Computed values

Crystal	System	Method	Remark	Electron affinity at the fixed neutral geometry [eV]
gaseous Ir(CO)2	name: dicarbonyliridium	PBE0-D3(BJ)//ωB97X-D3(BJ)	not checked against measurements; includes a large, rough spin-orbit shift	1.23